dhcp Co(10-10) surface in P63/mmc, 8.6 Å thin film by DFT (r2SCAN) (remark: doubtful: it includes the strain energy of another functional's geometry) → γ_surf 2.42 J m⁻² [measured: Co (phase not stated): mean surface energy 1.95 J/m² (at melting point)]
BaSeS3 in P21/m, (001) surface, 6.8 Å film by r2SCAN+D3(BJ) (remark: doubtful: it includes the strain energy of another functional's geometry) → γ_surf 0.30 J m⁻²
beta-Si3N4(0001) surface in P63/m, 7.3 Å thin film by RPBE (remark: doubtful: it includes the strain energy of another functional's geometry) → γ_surf 2.50 J m⁻² [measured: Si3N4 (phase not stated): mean surface energy 1.8 J/m² (powder, clean, not oxidised)]
cubic GaAs(110) surface, 12.1 Å thin film by PET-OMat-S (machine-learned potential) → γ_surf 0.55 J m⁻² [measured: surface energy 0.86 J/m² (zinc-blende, (110) face)]
Hf4N3 in I4/mmm, (100) surface, 6.7 Å film by DFT-PBEsol → γ_surf 1.81 J m⁻²
TiZrHfN3(010) surface in Imm2, 4.5 Å thin film by PET-OMat-S (machine-learned potential) → γ_surf 1.20 J m⁻²
rock-salt TiN(001) surface in Fm-3m, 4.2 Å thin film by DFT (LDA) → γ_surf 1.77 J m⁻²
Al3GaSc2N6(100) surface in C2/m, 4.5 Å thin film by MACE-MPA-0 (machine-learned potential) → γ_surf 2.40 J m⁻²
Pt2Mo-type Ni2V(010) surface, 8.9 Å thin film by DFT (r2SCAN) (remark: doubtful: it includes the strain energy of another functional's geometry) → γ_surf 3.18 J m⁻²
Cs2PtC2 in P-3m1, (11-20) surface, 8.4 Å film by DFT-PBEsol → γ_surf 0.32 J m⁻²
ZnHgCdS3(010) surface in Cm, 6.1 Å thin film by DFT-PBE → γ_surf 0.31 J m⁻²
Cu2CdTiS4 in I-42m, (100) surface, 10.9 Å film by PET-OMat-S (machine-learned potential) → γ_surf 0.66 J m⁻²
wurtzite InSb in P63mc, (11-20) surface, 9.4 Å film by DFT-PBEsol (remark: doubtful: it includes the strain energy of another functional's geometry) → γ_surf 0.38 J m⁻²
Sn4Pd(001) surface in Ccce, 9.6 Å thin film by DFT-PBEsol (remark: doubtful: the cells may differ in a second way, such as a distortion that only some of them made, so their differences needn't come from the stated change) → γ_surf 0.81 J m⁻²
FeLiP(100) surface in P4/nmm, 9.2 Å thin film by DFT-PBE (remark: doubtful) → γ_surf 1.63 J m⁻²
PdSe(11-20) surface in P63/mmc, 3.9 Å thin film by PET-OMAD-S (machine-learned potential) → γ_surf 0.58 J m⁻²
PdNiGeSi in P21/m, (010) surface, 6.9 Å film by PET-OMat-S (machine-learned potential) → γ_surf 1.24 J m⁻²
wurtzite AlN in P63mc, (10-10) surface, 8.1 Å film by SevenNet-0 (machine-learned potential) → γ_surf 2.06 J m⁻²
Pt2NiTe3 in C2/m, (100) surface, 8.3 Å film by PW91 (remark: doubtful: it includes the strain energy of another functional's geometry) → γ_surf 0.47 J m⁻²
Ta2NbC3 in Immm, (001) surface, 9.5 Å film by DFT-PBEsol → γ_surf 3.80 J m⁻²
TiSiC2(11-20) surface in R3m, 9.6 Å thin film by DFT-PBE → γ_surf 1.87 J m⁻²
alpha-KHF2(100) surface, 14.0 Å thin film by DFT (LDA) (remark: doubtful: it includes the strain energy of another functional's geometry) → γ_surf 0.37 J m⁻²
B1 ZnO(110) surface, 7.7 Å thin film by BLYP (remark: doubtful: it includes the strain energy of another functional's geometry) → γ_surf 1.15 J m⁻²
Nb2Ta2HfC5(010) surface in Cm, 8.9 Å thin film by DFT-PBE (remark: doubtful: it includes the strain energy of another functional's geometry) → γ_surf 1.58 J m⁻²